[mBEEF] Au2In3 (space group P63/mmc), (0001) surface, 6.6 Å film: calculated band gap = 0.0 eV
[vdW-DF2] ordered PdAl0.9375Ga0.0625 (space group Fm-3m): electronic density of states near the Fermi level (within about 0.4 eV) = 0.335 states/eV per atom
[HSE06] CdZn3O4 (space group Pmn21), Ag substituting for Cd, 1 in 4: substitution energy = 3.3 eV
[r²SCAN] Ba3TiSn2O9 (space group P-3m1), La substituting for Ba (site 1 of 2), 1 in 6: lattice constant a = 5.808 Å, length of lattice vector c = 7.081 Å, average distance from the dopant site to its 12 nearest neighbors = 2.836 Å, ΔV_atom/V_atom = 0.807 %
[r²SCAN] ZrAl8B18 (space group C2/c), middle pair: electronic density of states near the Fermi level (within about 0.4 eV) = 0.130 states/eV per atom, pair interaction energy (negative = attractive) = 0.219 eV
[HSE06] Sc3Zr2Co2 (space group C2/m) (remark: doubtful: it includes the strain energy of another functional's geometry): E_f = -0.1 eV/atom
[r²SCAN] (10-11) Zr10Ga6N surface (space group P-31m), 8.7 Å film: surface energy γ = 1.9 J m⁻²
[PET-OMat-S+D3(BJ) (machine-learned potential)] Hg2ZnSeTe2 (space group Cm): G_VRH = 15.53 GPa, isotropic Young's modulus in the Voigt–Reuss–Hill (VRH) scheme = 41.74 GPa, Poisson's ratio (Hill) = 0.344, longitudinal sound velocity v_l (polycrystalline) = 3.009 km/s, transverse sound velocity v_t of the polycrystalline aggregate = 1.468 km/s, elastic-constant Debye temperature T_D = 156.7 K
[PBEsol] Ir2PtNiAl4 (space group P4mm): bulk modulus B_0 = 215 GPa
[HSE06] inverse perovskite rubidium auride oxide, neutral oxygen-site vacancy (V_O), 40-atom cell, from the pure elements (remark: doubtful: it includes the strain energy of another functional's geometry): formation enthalpy = 2.6 eV
[PBEsol] InGa5P3As3 (space group P3m1), lead incorporated on the indium sublattice (Pb_In), 1 in 4: lattice constant a = 3.970 Å, length of lattice vector c = 19.71 Å, average distance from the dopant site to its 4 nearest neighbors = 2.660 Å, ΔV_atom/V_atom = 1.017 %
[WC] Rh3Cu7 (space group C2/m), (110) surface, 14.1 Å film: work function φ = 4.6 eV
[r²SCAN] (11-20) Ta2MoN3 surface (space group P-6m2), 8.7 Å film: work function φ = 4.5 eV
[PBEsol] alpha-copper(II) orthovanadate: electronic density of states near the Fermi level (within about 0.4 eV) = 0.319 states/eV per atom, maximum site-projected spin moment = 0.505 μB
[GAM] (100) Mg2ZnN2 surface (space group I4/mmm), 7.8 Å film: surface energy γ = 1.3 J m⁻²
[r²SCAN] In2Ga4As5Sb (space group Pm), silicon incorporated on the gallium sublattice (Si_Ga) (site 1 of 4), 1 in 8: lattice constant a = 7.267 Å, b = 4.168 Å, length of lattice vector c = 10.20 Å, average distance from the dopant site to its 4 nearest neighbors = 2.507 Å, ΔV_atom/V_atom = 0.481 %
[PBEsol] Zr3Pt4 (space group R-3), cobalt incorporated on the platinum sublattice (Co_Pt) (site 1 of 3), 1 in 16: electronic density of states near the Fermi level (within about 0.4 eV) = 0.665 states/eV per atom
[PBEsol] (110) YScCu2 surface (space group P4/mmm), 9.4 Å film: work function φ = 3.3 eV
[r²SCAN] Mg2Pb3Se3TeS (space group Imm2) (remark: doubtful: the cell and its end members may not have kept one structure): ΔH_mix relative to Mg2Pb3Se3Te2 (Imm2) and Mg2Pb3Se3S2 (Imm2) = 8.635 meV per atom
[r²SCAN] MgScCu2 (space group P4/mmm): lattice constant a = 3.189 Å, length of lattice vector c = 6.389 Å
[LC-ωPBE] Y6ZnGeN8 (space group P-42m), neutral germanium interstitial (Ge_i), 32-atom cell (remark: doubtful): calculated largest gap near E_F = 5.402 eV
[SOGGA11] Ga4NPAs2 (space group Amm2): calculated gap between the highest occupied and lowest unoccupied levels = 0.000 eV
[optB88-vdW] BaCaMgZn (space group F-43m), neutral Zn vacancy, 32-atom cell: electronic density of states near the Fermi level (within about 0.4 eV) = 0.840 states/eV per atom
[HSE06] MgC2 (magnesium acetylide) (space group P4_2/mnm), (110) facet, 5.5 Å film: electron affinity (EA) = 2.7 eV